According to PBE, tetragonal FeRu [P4/mmm] (remark: doubtful) has a lowest q = 0 optical phonon frequency ν$_{opt}$ (minus sign if imaginary) of 110.1 cm⁻¹.